First-principles data

Sr<sub>2</sub>PbSnO<sub>6</sub> in C2/m, #12, +4.5% isotropic strain within the (001) plane / GGA-PBE / lattice constant a 10.65 Å / lattice constant b 6.159 Å / lattice constant c 5.904 Å / density 6.447 g/cm³ / mean distance to the nearest neighbour 2.210 Å / shortest distance from Sn to its first shell of neighbours 2.096 Å